Crystal & System & Functional & Remark & ¹⁷O quadrupolar coupling constant C_Q [MHz] \\
\hline
reduced-density amorphous InGaZnO$_4$ (ρ = 5.24 g cm⁻³) & O atom (bonded to 2 In and 1 Zn at 1.92 to 2.05 Å), defect-free quenched configuration #1 & r2SCAN with semicore states & such values missed their lab check; a learned potential made the glass; the sign means little, as η is near 1 & -5.25 \\